When orthorhombic Pd$_5$Ga$_2$Ge (space group Pbam) is calculated with r²SCAN, the shear modulus is 36 GPa and the Young's modulus is 100 GPa.